Calculated properties

K2HfH4F2 (Amm2)
functional: r2SCAN meta-GGA
remark: doubtful: the cell and its end members may not have kept one structure
energy of mixing from K2HfH6 and K2HfF6 in the P-62m structure: -4.517 meV/atom